Computed values

At the r2SCAN level, a TiN(001)/a-ZrO2/TiN(001) MIM stack with an additional O areal density of 5.2 nm⁻² (interface-1) (remark: one small model of the interface; the same calculation in HSE06 failed its lab check on electron barriers) shows a hole barrier height from the Fermi level to the oxide VBM of 2.21 eV.